r2SCAN+rVV10 predicts that the orthorhombic HgAg₂SiSe₂S₂(230) surface (space group Pmn2₁) (remark: perhaps lowered by a distortion) has a surface energy of 0.34 J/m^2.

r2SCAN gives orthorhombic Ir₇Fe₅ (space group Cmmm) a TDDFT absorption depth at 30.4 nm of 14.6 nm, a TDDFT absorption depth at 58.4 nm of 4.5 nm, a 30.4 nm reflectivity calculated with time-dependent DFT of 1.87 % and a 58.4 nm reflectivity calculated with time-dependent DFT of 23.1 %.

r2SCAN predicts that tetragonal Mn₂ThSi₂ (space group I4/mmm) has a maximum magnetic moment on an individual atom of 3.36 μB, a μ_0M of 0.00 T, a magnitude of the spin polarization at the Fermi level of 0.00 % and an energy by which FM order is favored over the best competing order of -107 meV per magnetic atom. Experimentally, Mn2ThSi2 (I4/mmm) has an ordered moment of 1.75 μB (tetragonal, for Mn).

r2SCAN predicts that Ca2Ge3O8 (space group C2/m) (temperature: 300) has a lattice thermal conductivity along [001] at 300 K obtained by solving the BTE with r2SCAN force constants of 10.11 W/(m·K).

r2SCAN predicts that orthorhombic Ni₃Sr₂Ge₅ (space group Ibam) has a mean atomic volume of 17.8 Å³/atom.

r2SCAN predicts that ZrCuCd2 (space group I4/mmm) has a density of 8.48 g/cc, an energy above the lowest-energy combination of other phases of 4 meV atom⁻¹, an energy of cohesion of 3.08 eV per atom and a DOS at E_F of 0.43 per eV per atom.

r2SCAN gives the monoclinic GaIn₃N₄(313̄) surface (space group Cm) a surface energy of 1.50 J/m^2.

r2SCAN predicts that SrPt2B (space group P6222) has a mean atomic volume of 17.4 Å³/atom.

r2SCAN gives monoclinic Lu₂GeO₅ (space group C2/c) a formation energy of -3.14 eV per atom.

r2SCAN gives the orthorhombic Mg₄TeSe₃(110) surface (space group Pmn2₁) a surface energy of 0.46 J/m^2.

PBEsol predicts that Zr2NiAl3 (space group R-3m) has a B_0 of 132 GPa.

r2SCAN predicts that Tm6RuO12 (space group R-3) has a formation energy of -3.37 eV per atom.

r2SCAN+rVV10 predicts that the hexagonal Sr₃SbBO₃(101̄2) surface (space group P6₃/mmc) has a surface energy of 0.99 J/m^2.

r2SCAN predicts that the hexagonal Co₃Ta₂Si(101̄3) surface (space group P6₃/mmc) has a surface energy of 2.85 J/m^2.

r2SCAN+rVV10 gives the tetragonal CdMgTe₂(001) surface (space group P4̄m2) a surface energy of 0.46 J/m^2.

r2SCAN gives orthorhombic CaGe (space group Cmcm) a formation energy of -0.76 eV per atom.

r2SCAN predicts that tetragonal Cu₂Mg₄Ca (space group P4₂/mnm) has a λ × mean-squared phonon energy from r2SCAN (SOC correction included, if any) of 89 meV² and a logarithmic average phonon frequency ω_log in r2SCAN, including any spin-orbit correction of 14.0 meV.

r2SCAN predicts that trigonal Lu₃SeS₂ (space group P3̄m1) has a magnetic moment per atom of 0.00 μB/atom.

r2SCAN gives the (12-38) surface of Fe7Co (space group R-3m) a surface energy of 2.68 J/m^2.

r2SCAN predicts that GaTiTaO6 (space group P42nm) has a G of 116 GPa and a Young's modulus E of 298 GPa.

r2SCAN+rVV10 predicts that chalcopyrite copper aluminum telluride has a mean atomic volume of 27.1 Å³/atom.

r2SCAN gives monoclinic IrNiB (space group P2₁/m) a computed energy gap of 0.00 eV.

r2SCAN+rVV10 predicts that monoclinic PbGeTe₂ (space group Pm) has a formation energy of -0.22 eV per atom.

r2SCAN predicts that the (211) surface of ScCo (space group Pm-3m) has a surface energy of 2.04 J/m^2.